r²SCAN predicts that BaNiSn2Ge in I4mm, no. 107 has a unscreened plasma energy of free electrons of 3.91 eV, a least unscreened plasma energy over polarisations of 3.49 eV, a lowest plasmon of 12.25 eV, a plasmonic quality −ε1/ε2 at 633 nm of 0.09, a sunlight absorbed by an opaque piece of 41 % and a daylight through a 10 nm film of 21 %. r²SCAN+rVV10 predicts that La4Se3S in Cmmm has a unscreened plasma energy of free electrons of 3.85 eV, a least unscreened plasma energy over polarisations of 3.34 eV, a lowest plasmon of 11.55 eV, a plasmonic quality −ε1/ε2 at 633 nm of 0.93, a sunlight absorbed by an opaque piece of 42 % and a daylight through a 10 nm film of 74 %. r²SCAN predicts that Ba2Pt3Sn4Ge in P-4m2, no. 115 has a unscreened plasma energy of free electrons of 3.52 eV, a least unscreened plasma energy over polarisations of 2.03 eV, a lowest plasmon of 11.80 eV, a plasmonic quality −ε1/ε2 at 633 nm of 0.32, a sunlight absorbed by an opaque piece of 40 % and a daylight through a 10 nm film of 32 %. r²SCAN predicts that Ca2Au9Sn in R-3m, no. 166 has a unscreened plasma energy of free electrons of 4.11 eV, a least unscreened plasma energy over polarisations of 3.89 eV, a plasmonic quality −ε1/ε2 at 633 nm of 0.90, a sunlight absorbed by an opaque piece of 32 %, a daylight through a 10 nm film of 34 % and a width of hyperbolic range of 0.00 eV. r²SCAN gives La2MgPd4Sb3 in P-4m2, no. 115 a unscreened plasma energy of free electrons of 3.58 eV, a least unscreened plasma energy over polarisations of 2.89 eV, a lowest plasmon of 12.57 eV, a sunlight absorbed by an opaque piece of 49 %, a daylight through a 10 nm film of 33 % and a width of hyperbolic range of 0.00 eV. r²SCAN predicts that PrHg in Pm-3m has a unscreened plasma energy of free electrons of 4.70 eV, a lowest plasmon of 11.90 eV, a plasmonic quality −ε1/ε2 at 633 nm of 0.20, a sunlight absorbed by an opaque piece of 40 %, a daylight through a 10 nm film of 27 % and a mean interband ε2 from 800 to 2500 nm of 30. r²SCAN gives CaLaMg10 in Pmmm a unscreened plasma energy of free electrons of 3.67 eV, a least unscreened plasma energy over polarisations of 3.06 eV, a lowest plasmon of 10.21 eV, a plasmonic quality −ε1/ε2 at 633 nm of 0.84, a sunlight absorbed by an opaque piece of 29 % and a daylight through a 10 nm film of 24 %. r²SCAN predicts that Sr2Rh4PdSn3 in P-4m2, no. 115 has a unscreened plasma energy of free electrons of 2.50 eV, a least unscreened plasma energy over polarisations of 1.77 eV, a lowest plasmon of 12.37 eV, a plasmonic quality −ε1/ε2 at 633 nm of 0.17, a sunlight absorbed by an opaque piece of 42 % and a daylight through a 10 nm film of 30 %.